First-principles data

Crystal, System, Method, Remark, Result
"P–Tl pair (neutral atoms, isolated)", "lowest state found, E(AB) − E(A) − E(B)", scalar-relativistic r²SCAN, "not checked against measurements; lacks spin-orbit coupling, which matters here", E_int at R = 1.6 Å 9.402 eV; E_int at R = 1.8 Å 2.902 eV; E_int at R = 2 Å 0.160 eV; E_int at R = 2.2 Å -1.187 eV; E_int at R = 2.4 Å -1.609 eV
"V–Cd pair (neutral atoms, isolated)", "lowest state found, E(AB) − E(A) − E(B)", scalar-relativistic r²SCAN, not checked against measurements; r2SCAN's free V atom has a configuration that isn't the lowest in CCSD(T), E_int at R = 1.6 Å 12.62 eV; E_int at R = 1.8 Å 5.718 eV; E_int at R = 2 Å 2.443 eV; E_int at R = 2.2 Å 0.761 eV; E_int at R = 2.4 Å -0.051 eV; E_int at R = 2.6 Å -0.378 eV
"Ge–Pb pair (neutral atoms, isolated)", "lowest state found, E(AB) − E(A) − E(B)", scalar-relativistic PBE0, "not checked against measurements; lacks spin-orbit coupling, which matters here", E_int at R = 1.1 Å 136.1 eV; E_int at R = 1.2 Å 85.80 eV; E_int at R = 1.3 Å 54.52 eV; E_int at R = 1.4 Å 34.69 eV; E_int at R = 1.5 Å 21.89 eV; E_int at R = 1.6 Å 13.53 eV
"Ne–Zn pair (neutral atoms, isolated)", "lowest state found, E(AB) − E(A) − E(B)", scalar-relativistic PBE0, not checked against measurements, E_int at R = 2.8 Å 0.084 eV; E_int at R = 3 Å 0.040 eV
"Al–S pair (neutral atoms, isolated)", "lowest state found, E(AB) − E(A) − E(B)", scalar-relativistic PBE0, not checked against measurements, E_int at R = 1.5 Å 2.843 eV; E_int at R = 1.6 Å -0.310 eV; E_int at R = 1.8 Å -3.421 eV
"Ne–Sn pair (neutral atoms, isolated)", "lowest state found, E(AB) − E(A) − E(B)", scalar-relativistic ωB97M-V, not checked against measurements, E_int at R = 1.1 Å 55.80 eV; E_int at R = 1.2 Å 35.00 eV; E_int at R = 1.3 Å 22.14 eV; E_int at R = 1.4 Å 14.17 eV; E_int at R = 1.5 Å 9.184 eV; E_int at R = 1.6 Å 6.028 eV
an isolated pair of neutral V and Zr atoms, "lowest electronic state found, relative to the separate atoms", scalar-relativistic MP2, "not checked against measurements; far from CCSD(T), as second order isn't enough", E_int at R = 1.2 Å 34.77 eV; E_int at R = 1.3 Å 17.80 eV; E_int at R = 1.4 Å 7.112 eV; E_int at R = 1.6 Å -3.523 eV
an isolated pair of neutral Co and Y atoms, "lowest electronic state found, relative to the separate atoms", scalar-relativistic MP2, "not checked against measurements; far from CCSD(T), as second order isn't enough", E_int at R = 1.2 Å 29.15 eV; E_int at R = 1.8 Å -7.594 eV; E_int at R = 2 Å -7.044 eV
"Ge–Cd pair (neutral atoms, isolated)", "lowest state found, E(AB) − E(A) − E(B)", scalar-relativistic LDA, not checked against measurements, E_int at R = 1.4 Å 26.63 eV; E_int at R = 1.5 Å 16.78 eV; E_int at R = 1.6 Å 10.39 eV; E_int at R = 1.8 Å 3.452 eV; E_int at R = 2 Å 0.456 eV; E_int at R = 2.2 Å -0.765 eV
"O–Ar pair (neutral atoms, isolated)", "lowest state found, E(AB) − E(A) − E(B)", scalar-relativistic Hartree-Fock, not checked against measurements, E_int at R = 0.1 Å 10688.3 eV; E_int at R = 0.125 Å 7512.2 eV; E_int at R = 0.15 Å 5553.5 eV; E_int at R = 0.2 Å 3301.5 eV; E_int at R = 0.25 Å 2086.9 eV; E_int at R = 0.3 Å 1384.3 eV
an isolated pair of neutral Ga and Os atoms, "lowest electronic state found, relative to the separate atoms", scalar-relativistic LDA, "not checked against measurements; lacks spin-orbit coupling, which matters here", E_int at R = 1.6 Å 7.707 eV; E_int at R = 1.8 Å 0.074 eV; E_int at R = 2 Å -2.727 eV; E_int at R = 2.2 Å -3.520 eV
"Ni–Sr pair (neutral atoms, isolated)", "lowest state found, E(AB) − E(A) − E(B)", scalar-relativistic LDA, not checked against measurements, E_int at R = 1.2 Å 36.23 eV; E_int at R = 1.3 Å 20.78 eV; E_int at R = 1.4 Å 11.13 eV; E_int at R = 1.5 Å 5.192 eV; E_int at R = 1.6 Å 1.594 eV; E_int at R = 1.8 Å -1.777 eV
"Cr–La pair (neutral atoms, isolated)", "lowest state found, E(AB) − E(A) − E(B)", scalar-relativistic PBE0, not checked against measurements, E_int at R = 2.2 Å -0.845 eV
"Cu–Sr pair (neutral atoms, isolated)", "lowest state found, E(AB) − E(A) − E(B)", scalar-relativistic Hartree-Fock, not checked against measurements, E_int at R = 2 Å 3.303 eV; E_int at R = 2.2 Å 1.827 eV; E_int at R = 2.4 Å 0.923 eV
pair of neutral Mn atoms in vacuum, "lowest state found, E(AB) − E(A) − E(B)", scalar-relativistic MP2, not checked against measurements, E_int at R = 0.25 Å 6957.5 eV; E_int at R = 0.3 Å 4451.7 eV; E_int at R = 0.35 Å 3004.0 eV; E_int at R = 0.4 Å 2124.3 eV; E_int at R = 0.45 Å 1538.4 eV; E_int at R = 0.5 Å 1074.8 eV
an isolated pair of neutral Mg and Fe atoms, "lowest electronic state found, relative to the separate atoms", scalar-relativistic Hartree-Fock, not checked against measurements, E_int at R = 1 Å 61.46 eV; E_int at R = 1.1 Å 40.49 eV; E_int at R = 1.2 Å 27.18 eV; E_int at R = 1.3 Å 18.83 eV; E_int at R = 1.4 Å 13.60 eV; E_int at R = 1.5 Å 10.20 eV